{"compound": "tetragonal Pt₂Mg₂Ca", "space_group": "I4/mmm", "method": "r2SCAN", "ρ0 × λ (∥ c) [10⁻¹⁶ Ω m²]": 8.798}
{"compound": "rhombohedral Ga₃ZnTa₂", "space_group": "R3̄m", "method": "r2SCAN", "ρ0 × λ (∥ c) [10⁻¹⁶ Ω m²]": 21.36}